Crystal; Space group; System; Method; Remark; Mean electron effective mass [m_e]
Li3GaH6; C2/m; -; MS1; -; 0.49
C₅H₆N₂O₅; P-1; -; r2SCAN+D3(BJ); doubtful: the cell isn't fully relaxed; 6.13
corundum-type Mg₄Ta₂O₉; -; +1% biaxial strain in the (11-20) plane; PBEsol; -; 1.18
Cu2HgSiSe4; I-42m; -; HSE06; -; 0.11
Cs2Ag2HfS4; C222; -; PBEsol; -; 0.34
BeHgZnCdS₄; Cm; -; PBEsol; -; 0.15
Pb3CdS4; P4/mmm; -; revTPSS; doubtful: the gap is so narrow that the bands may be inverted; 0.34
BiMoN₃; Ama2; +2% uniaxial strain along [100], other dimensions held; r2SCAN; -; 0.40
Sr₄MgS₅; I4/mmm; -; OFR2; -; 0.46
MgLa₂SnO₆; R-3; -; LDA; -; 0.92
BaHfAs₂O₈; C2/m; -; PBEsol; doubtful: two programs disagree under PBEsol; 0.50
C16H22N2O4S; P1; at 4 GPa; HISS; -; 0.73
AuS₂Cl; C222₁; +1% uniaxial strain along [100]; LDA; -; 0.32
Na3VTe4; P-43m; -; r2SCAN+SOC; -; 2.72
C₆Al₂Cl₁₀N₂S₄; P-1; -; GLLB-SC; doubtful; 2.77
C₄H₅BrClN₃; P-1; at 0.5 GPa; HSE06+D3(BJ); doubtful; 3.41
Zn₃STe₂; P3m1; +0.5% uniaxial strain along [1-100]; r2SCAN; -; 0.17
C32H22CuN8O4S4; P1; -; rVV10+SOC; doubtful; 2.74
C6Cl4O2; P21/c; -; vdW-DF-C09; doubtful; 2.51
C₁₂H₁₂N₂Te₂; P-1; at 2 GPa; HISS; -; 0.81
FrMnSb; P4/nmm; -; PBEsol; doubtful; 0.31
anorpiment (arsenious sulfide); -; at 1 GPa; HSE06+D3(BJ); -; 0.68
C2H6N10O2; P-1; at 1.5 GPa; HSE06+D3; doubtful: two programs disagree under rVV10; 3.20
MgCdHg₂Se₄; Pmm2; -; SCAN+rVV10; -; 0.05